Simulation summary

Cs4Ge3S3 (No. 42)
functional: DFT-PBEsol
enthalpy of formation: -0.6 eV atom⁻¹